compound; space group; case; theory; remark; result
bare tungsten(110); -; "reaction Ru(tmm)(CO)3 → C7H5O3Ru* + H* (by C-H scission; Ru(tmm)(CO)3 = tricarbonyl(trimethylenemethane)ruthenium) at a full inhibitor layer of pyridine (bound by pyridine → C5H4N* + ½ H2; 4.7 per nm²), surface cell area 1.48 nm²"; optB88-vdW//r2SCAN+rVV10; "not checked against measurements; the inhibitors move aside, over an unknown barrier; the top may be a constrained point on the way into the layer"; "TS energy relative to separated reactants 2.30 eV; ΔE_TS, inhibited minus uninhibited surface, each at its best site 6.89 eV"
freestanding HfO2 membrane with (010) faces and 6 cation layers, derived from the monoclinic P21/c polymorph; -; clean surface; r2SCAN+rVV10; not checked against measurements; "cation layer 1–2 spacing (surface layer = 1, avg. of both sides) 2.380 Å; cation layer 2–3 spacing (surface layer = 1, avg. of both sides) 2.642 Å; cation layer 3–4 spacing (surface layer = 1, avg. of both sides) 2.571 Å"
otherwise H-covered Si(001)-2×1; -; band of the rock of CH3 bonded to Ge (2 modes per cell) at the reacting site after the step SiH3CH3(g) → SiH3* + CH3* (at the two atoms of one dimer (bare Ge and bare Ge)), 2.4 nm² cell; DFT-PBEsol; the product may have lower forms; intensity-weighted ⟨ν̃_harm⟩ 758 cm^-1
amorphous In-Ga-Zn-O (In:Ga:Zn = 1:3:2); -; "O atom (bonded to 1 In, 1 Ga and 1 Zn; 3.14 Å from the defect) at interstitial H (charge +1; as a hydroxyl; nearest metals Ga at 2.4 Å, In at 2.7 Å, In at 2.7 Å, Ga at 3.0 Å and Zn at 3.3 Å)"; LAK on r2SCAN geometries; "such values missed their lab check; a learned potential made the glass"; ¹⁷O C_Q 5.78 MHz
reaction MoO2(acac)2(g) + 2 Si2H6(g) → Mo(s) + 2 CH3CCC(CH3)O(g) + 4 SiO(g) + 7 H2(g); -; acac: acetylacetonate; optB88-vdW//rev-vdW-DF2; this method missed its lab check, putting depositions too far uphill; "reaction energy (electronic) 9.69 eV; free energy of reaction, ΔG_r, at 200 °C and a partial pressure of 1 bar for each gas 2.15 eV; free energy of reaction, ΔG_r, at 300 °C and a partial pressure of 1 bar for each gas 0.74 eV; free energy of reaction, ΔG_r, at 400 °C and a partial pressure of 1 bar for each gas -0.67 eV"
Ti(N(CH3)2)2(CH3)Cl adsorbed on Al-terminated γ-TiAl(110); -; -; rev-vdW-DF2; -; "q_ads (Bader) -1.74 e; adsorbate-induced work function change, one adsorbate per 1.37 nm² -0.48 eV; top harmonic vibrational frequency of the adsorbed species 3056 cm^-1"
Ir(111), with a quarter layer of O in fcc hollows (2×2); -; "surface O atom (bonded to 2 Si of the adsorbate; 1.3 Å above the adsorbate-free surface's top heavy atom) beside reacted Si2H6 (split into HOSi (with O from the slab, on Ir), 4 × H (on Ir) and SiH (on Ir and O)), coverage 0.98 per nm²"; r2SCAN+rVV10; other products may be lower; length of the O-Si bond to the adsorbed species 1.68 Å
the reaction Ta(C2H5)Br4* + H* → TaBr4* + C2H6* on Al-terminated Al3Ta(110); -; -; harmonic transition-state theory on rev-vdW-DF2; this method missed its lab check on barriers; log10 of the reverse rate coefficient in s⁻¹ per surface site at 300 °C, for unit coverages of the reacting species -4.8
HfO2 in the tetragonal P42/nmc phase with 12.5% cerium substitution on the cation sublattice; -; polar-phase (111) in-plane lattice, ε_∥ = +2%, this phase in its lowest-energy epitaxial orientation, single quasirandom Hf28Ce4O64 supercell; DFT-r2SCAN; "not checked against measurements; the tetragonal cell is distorted, and is tetragonal only on average"; ε_∞ (mean) 5.00
gaseous MnH(CO)5⁺; -; doublet, cation of: pentacarbonylhydridomanganese; ωB97X-D3(BJ); -; zero-point energy 1.334 eV
InGaZnO4; P2/m; P_O center, Ga and Zn ordered in rows, charge +2, spin 1/2, on the O site with 2 Ga and 2 Zn at a mean 2.03 Å, about C1 symmetry, nucleus: O with 2 Ga at 1.94 to 1.96 Å and 2 Zn at 1.99 to 2.07 Å, 3.26 Å from the atom with the most spin; r2SCAN on HSE06 geometries; this charge is never the stable one; "nuclear quadrupole coupling constant of ¹⁷O 3.09 MHz; spin density integrated over the atom's Voronoi cell 0.051 electrons"
gallium zinc oxide (amorphous, 1 Ga per 5 Zn); -; "Zn atom (bonded to 4 O; 1.98 Å from the defect) at an O vacancy (charge +2; the missing O was bonded to 1 Ga and 2 Zn; nearest metals Zn at 2.0 Å, Ga at 2.0 Å, Zn at 2.5 Å, Zn at 3.2 Å and Ga at 3.2 Å)"; HSE06 on r2SCAN geometries; "such values missed their lab check; a learned potential made the glass"; nuclear quadrupole coupling constant C_Q of ⁶⁷Zn 22.3 MHz
the aqueous cleavage of the Si-O bond of Si(OSi(OH)3)2(OH)-OSi(OH)3 (a cluster model of SiO2) by F⁻; -; 3 further explicit waters, etchant at 1 mol/L, associative path; LC-ωPBE-D3(BJ)/SMD//B3LYP-D4; this method missed its lab check; "Gibbs free energy barrier at 25 °C (largest rise from the reactants or any preceding minimum) 67.1 kJ/mol; base-10 logarithm of the per-bond Eyring rate in s⁻¹ at 25 °C and an etchant concentration of 1 mol L⁻¹ 1.0"
Ta; Im-3m; under a constant hydrostatic pressure of 8 GPa, in tension along [100], other stresses relaxed, stress and strain counted from the hydrostatic state; DFT-r2SCAN; -; "lateral strain normal to both the tensile axis and [010] at 1% elongation -0.4 %; lateral strain normal to both the tensile axis and [010] at 2.5% elongation -0.9 %; lateral strain normal to both the tensile axis and [010] at 5% elongation -1.7 %; lateral strain normal to both the tensile axis and [010] at 7.5% elongation -2.6 %; lateral strain normal to both the tensile axis and [010] at 10% elongation -3.4 %; lateral strain normal to both the tensile axis and [010] at 12.5% elongation -4.2 %"
polar orthorhombic (Pca21) Hf0.5Zr0.5O2 with Gd on 6.25% of the cation sites and compensating vacancies on 1.56% of the O sites; -; (001) film at -3% biaxial strain, one quasi-random Hf15Zr15Gd2O63 cell; DFT-PBEsol; not checked against measurements; "unit-cell dimension a 5.101 Å; cell parameter b 4.901 Å; lattice parameter c 5.198 Å"
one Pb atom on free-standing monolayer 1H-WS2 with two S vacancies, one in each face and as close as they can be; -; -; RPBE on r2SCAN+rVV10 geometries; not checked against measurements; barrier to cross the sheet from its landing position 6.09 eV